- gaseous InMeF, name: fluoro(methyl)indium: binary-encounter-Bethe (BEB) theory on G0W0 levels//ωB97X-D3(BJ) (remark: not checked against measurements) electron energy E_max at peak ionization cross section 86 eV
- 3C-silicon carbide, point defect Be_{Si}, overall spin moment 1 μB when the defect charge is -1, 0 μB when it is -2: r2SCAN + one-dimensional multiphonon theory with HSE06 coupling (remark: such values missed their lab check badly, and real capture can be far faster) electron capture cross section by direct multiphonon emission at 300 K for the defect in charge state -1 1.4e-18 cm²
- SiO₂(101) (α-cristobalite, 4.9 single silanols/nm²), band of the antisymmetric Si-O stretch of O bonded to two Si (one mode per cell) at the reacting site before the step Si-O-H* + HfCl4 → Si-O-HfCl3* + HCl (earlier: SiCl4 binds at O-H and loses Cl as HCl, then H2O replaces the grafted group's Cl with OH, releasing HCl (three times)), simulation cell of 1.6 nm²: rev-vdW-DF2 (remark: such values missed their lab check in r2SCAN+rVV10) harmonic vibrational frequency 1154 1/cm
- Ga₂O₃ in the amorphous phase, O atom (bonded to 3 Ga; 2.86 Å from the defect) at an O vacancy with one H 2.3 Å away (charge -1; as H on metal; the missing O was bonded to 3 Ga; the metals nearest to the vacant site are Ga at 1.0 Å, Ga at 1.7 Å, Ga at 3.0 Å, Ga at 3.5 Å and Ga at 3.6 Å): r²SCAN (remark: such values missed their lab check; a learned potential made the glass; metals trap two of the electrons; includes a lasting rearrangement of the glass) C_Q(¹⁷O) 5.24 MHz, ηQ 0.37
- amorphous Si₃N₄ surface bearing 4.3 fluorine atoms and 4.3 NH groups per square nanometer, etch step (*N)2(*NH)SiF + HF(g) + H2O(g) → (*N)(*NH)SiF2 + *NH + H2O(g) (HF breaking the Si-N back bond (to *N), with H2O as the proton's relay), central Si with r(Si–F) = 1.59 Å and r(Si–N) = 1.69, 1.80, 1.84 Å before reaction, scissile bond 1.80 Å, A_cell = 1.16 nm²: r2SCAN+rVV10 (remark: a ligand bridges two atoms, which the equation doesn't show; its edge-sharing tetrahedra may be unusually reactive; one patch of a glass that a learned potential made; one site of one small amorphous model; the surface is metastable, as it has a lower form) length of the new silicon–fluorine bond in the reaction product 1.64 Å, length of the new nitrogen–hydrogen bond in the reaction product 1.02 Å
- Si substituting for Mo at the coincidence interface of tetragonal MoSi2(110) with Ta-terminated WC-type TaN(0001), substituting for Mo 1.0 Å from the interface plane, one antisite atom per 0.71 nm², matched at 4:9 surface cells, rotated by 0.1°, TaN strained by 2.8% and 2.5%: r²SCAN (remark: not checked against measurements; an idealized interface, with no sites tried inside the TaN) segregation energy relative to a substitutional site in bulk MoSi₂ (negative = favorable segregation) -1.98 eV
- amorphous phase of In-Ga-Zn-O with 2:1:2 cation stoichiometry, O atom (bonded to 1 In, 1 Ga and 1 Zn; 2.67 Å from the defect) at interstitial H (charge -1; as H on metal; nearest metals In at 1.8 Å, In at 2.2 Å, Ga at 2.7 Å, Zn at 2.8 Å and Ga at 2.9 Å): r²SCAN (remark: not checked against measurements; a learned potential made the glass; usually not the lowest form at this charge; without the cell's charged background, about 0.2 eV higher per unit of positive charge; with the core hole its sign may differ) initial-state O 1s core-level shift (CLS) from the mean O binding energy in the defect-free film -0.45 eV, initial-state contribution to the O 1s binding energy shift, referenced to the same atom with no defect present -0.24 eV
- amorphous InGaZnO₄ slab bearing 6.9 OH per square nanometer of surface, band of the O-H stretch of hydrogen-bonded OH bonded to Ga and In (the higher in wavenumber of 2 such; one mode per cell) at the reacting site before the step O-SiH2(NEt2)* + H2O → O-SiH2(OH)* + HNEt2 (earlier: SiH2(NEt2)2 binds at O-H and loses NEt2 as HNEt2), simulation cell of 1.2 nm²: r2SCAN+rVV10 (remark: such values missed their lab check in r2SCAN+rVV10; one small patch, and a learned potential made the glass; rough for a hydrogen-bonded group) anharmonic frequency (Morse estimate) 3165 1/cm
- SiGe (F-43m) with O replacing 3.12% of the Ge atoms (7.3×10²⁰ cm⁻³), ordered alloy, periodic array of neutral dopants, at the undoped r2SCAN lattice, lowest competing form, site symmetry 3m: r²SCAN (remark: not checked against measurements) relative energy versus the ground-state form with site point symmetry mm2 0.63 eV, average O nearest-neighbor distance 2.217 Å, length of the shortest bond to oxygen 1.920 Å, maximum nearest-neighbor (NN) distance d_max of O 3.109 Å, O off-centering distance 0.81 Å
- gas-phase abstraction Ru(p-cymene)(1,3-cyclohexadiene) + OH → Ru(cyclo[C(CH(CH₂)(CH₃))CHCHC(CH₃)CHCH])(1,3-cyclohexadiene) + H₂O, chd: 1,3-cyclohexadiene, cymene: p-cymene: ωB97M-V//ωB97X-D3(BJ) (remark: this method missed its lab check on activation energies) Δ‡H at 298 K (doublet PES, referenced to separated reactants) -4.0 kJ/mol
- excess carbon atom in a-W₄N, in one cell, at the most stable site, with nearby atoms W 2.14, W 2.14, W 2.17, W 2.26, W 2.29, W 2.42, W 2.43 Å away, without zero-point energy: PBEsol on rescaled r2SCAN geometries (remark: not checked against measurements; a learned potential made the glass) Es at the most stable site per atom (diamond reference) -1.19 eV
- amorphous SiO2 between W(110) electrodes with 1.8 more O per nm², O atom (bonded to 2 Si at 1.63 Å and 1 La at 2.71 Å; bonded to the added La; 4.5 Å into the amorphous SiO2 from the electrode's outer plane) at La on Si's site (3.0 Å into the amorphous SiO2 from the electrode's outer plane) in a stack: LAK ΔSCF on r2SCAN geometries (remark: atoms' shifts narrowly missed their lab check; one small model of the interface; the stack has a lower, rebuilt form; includes a wider rearrangement of the stack; atoms move off their sites; the oxide's binding energies are probably too high) O 1s CEBE (zero at EF, scale calibrated to one measured line) 533.53 eV
- the reaction MoO(NH2)Cl3* + H* → MoO(NH2)Cl2* + HCl* on Mo/N-terminated β-Mo2N(001): rev-vdW-DF2 (remark: this method missed its lab check; a much lower path may exist; the path's real top is probably higher; only an estimate, as no saddle converged) activation barrier with respect to the separately adsorbed reactants 4.38 eV
- interstitial hydrogen near the interface between amorphous HfO₂ and monolayer WSe₂, 5.3 Å into the amorphous HfO2 from interface 1, bonded to 1 O at charge +1, bonded to 3 Hf at charge -1, Fermi level at the VBM of monolayer WSe2, against H2 molecules: r2SCAN+rVV10 (remark: one site in one model; its depth differs with its charge; not checked against measurements) formation energy for a defect charge of +1 -0.38 eV
- gallium(III) arsenide, As_{Ga}–O_{As}, charge 0, spin 1/2, about C3v symmetry, nucleus: Ga with 4 As at 2.45 to 2.49 Å, 6.82 Å from the atom with the most spin, mean of 6 alike: HSE06 (remark: this charge is never the stable one; the cell is far too small for this state) integrated spin magnetization in the atom's Voronoi volume 0.014 electrons, PAW-sphere s spin population of the atom 0.007 electrons, Np↑ − Np↓ in the atom's PAW sphere 0.004 electrons, d-projected spin magnetization within the atom's PAW sphere 0.001 electrons
- tetragonal germania, point defect Fe_{Ge}, lowest formation energy configuration for each q: r²SCAN (remark: not checked against measurements) (−/0) defect level above the top of the valence band 1.26 eV, pressure coefficient of ε(0/-1) − EV 40 meV/GPa, d(EC − ET)/dp, 0/-1 level 11 meV/GPa